Task: estimate the DFT-r2SCAN result for Al3NiRu [Cmmm].
Answer: average DOS within approximately ±0.4 eV of the Fermi level 0.438 states/eV per atom

Q: What does DFT-r2SCAN give for CuPdRh6 [C2/m] (+1.5% biaxial strain in the (001) plane, other dimensions held)?
A: The average DOS within approximately ±0.4 eV of the Fermi level is 1.355 states/eV per atom and the half-trace of the in-plane stress tensor (compression negative) is 7.952 GPa.

Q: What does DFT-r2SCAN give for C3Pb5Si4 [Pm]?
A: The average DOS within approximately ±0.4 eV of the Fermi level is 0.252 states/eV per atom.

Q: What does DFT-HSE06 give for Cu6Hf3TiZr2 [Cmm2] (on the lattice of Hf3Zr2TiAg6)?
A: The average DOS within approximately ±0.4 eV of the Fermi level is 0.502 states/eV per atom.

Task: estimate the mBEEF result for Ca3Cu3Ga6SiSn2 [C2] (at 3 GPa).
Answer: average DOS within approximately ±0.4 eV of the Fermi level 0.225 states/eV per atom

In experiments on Fe3Si (DO3, Fm-3m), the ordered moment is 2.3 μB (for Fe, B site, neutron diffraction).
Task: estimate the DFT-PBEsol result for Fe3Si [Fm-3m] (spins alternating (110) planes).
Answer: average DOS within approximately ±0.4 eV of the Fermi level 1.165 states/eV per atom, maximum atom-resolved spin moment 2.566 Bohr magnetons and relative energy vs. the run started from ferromagnetic order 100.3 meV per Fe atom

Task: estimate the optB88-vdW result for Mo3S8Ta [Imm2] (at 3 GPa).
Answer: average DOS within approximately ±0.4 eV of the Fermi level 0.271 states/eV per atom

Q: What does AM05 give for Ir5Al7 [P3m1]?
A: The average DOS within approximately ±0.4 eV of the Fermi level is 0.514 states/eV per atom.

Task: estimate the rev-vdW-DF2 result for Ga3B4N4P3 [R3m] (at 1.5 GPa).
Answer: average DOS within approximately ±0.4 eV of the Fermi level 0.098 states/eV per atom

Task: estimate the DFT (LDA) result for YScZnIn [P-43m].
Answer: average DOS within approximately ±0.4 eV of the Fermi level 0.712 states/eV per atom

Q: What does MVS give for AuNi9Sn2 [P4/mmm]?
A: The average DOS within approximately ±0.4 eV of the Fermi level is 1.010 states/eV per atom, the spin polarization ratio near the Fermi energy is -51.63 % and the maximum atom-resolved spin moment is 0.653 Bohr magnetons.

Task: estimate the DFT-HSE06 result for Ga8RuU2 [P4/mmm] (+2.4% uniaxial strain along [001]) (remark: not the ground state).
Answer: average DOS within approximately ±0.4 eV of the Fermi level 0.317 states/eV per atom, spin polarization ratio near the Fermi energy -3.15 % and maximum atom-resolved spin moment 2.372 Bohr magnetons

Q: What does vdW-DF2 give for CMoNTa [P3m1] (P3m1 order with 12% unlike pairs)?
A: The average DOS within approximately ±0.4 eV of the Fermi level is 0.345 states/eV per atom.

Task: estimate the v2-sregTM result for Mo6Ni7 [R-3m] (+3% uniaxial strain along [1-100]).
Answer: average DOS within approximately ±0.4 eV of the Fermi level 1.197 states/eV per atom

Q: What does r²SCAN+SOC give for AlGe3MoV [Cm]?
A: The average DOS within approximately ±0.4 eV of the Fermi level is 0.475 states/eV per atom.

Q: What does DFT-r2SCAN give for LuS2Sc5Se3Si [Cm]?
A: The average DOS within approximately ±0.4 eV of the Fermi level is 0.433 states/eV per atom.